Computed values

Within optB88-vdW, Y3MnAlPS6 (P1) (far pair) (remark: not the ground state; doubtful: the moment doesn't fit the electron count, so bands are partly filled on this k-mesh) is found to have a net spin magnetisation per cell of 7.579 Bohr magnetons and a highest spin magnetic moment among all atomic sites of 3.553 Bohr magnetons.

Within TM, a film, in (0001) orientation, of HfPd3 (about 12 Å thick) is found to have a near-Fermi-level density of states (DOS, window half-width ≈ 0.2 eV) of 0.254 states/eV per atom.

an YScCr2O8(100) slab (I-4m2) (3.5 Å film) was studied in PET-OMat-S (machine-learned potential), where its surface energy σ equals 0.5 J m-2.

A Pd_Pt center (site 1 of 2) in RhPt3 (P4/mmm) (under +2.4% of biaxial strain in the (001) plane, 1 in 24) was studied in DFT (LDA) (remark: doubtful: it includes the strain energy of another functional's geometry), where its substitutional energy equals 0.0 eV.

Within rVV10, a Cd_Zn center in ZnC2O4 (P2_1/c) (1 in 4) is found to have a substitutional energy of 0.6 eV.

La4Sb3Bi (I4/mmm) was studied in r2SCAN+SOC, where its near-Fermi-level density of states (DOS, window half-width ≈ 0.4 eV) equals 0.149 states/eV per atom.

A Ni_Co center in Mn2Fe5Co (I4/mmm) (1 in 4) was studied in DFT-r2SCAN, where its near-Fermi-level density of states (DOS, window half-width ≈ 0.4 eV) equals 0.797 states/eV per atom, its spin polarization around the Fermi energy equals -61.20 %, its net spin magnetisation per cell equals 88.3 Bohr magnetons and its highest spin magnetic moment among all atomic sites equals 3.354 Bohr magnetons.

Within DFT-HSE06, the (11-20) surface of HfPd4Al3 (R-3m) (6.6 Å film) is found to have a near-Fermi-level density of states (DOS, window half-width ≈ 0.2 eV) of 0.328 states/eV per atom.